Calculated properties

* β-cristobalite-type GeO2 in I-42d, no. 122, (110) surface plane, 5.4 Å thick film: LDA ionization energy 8.10 eV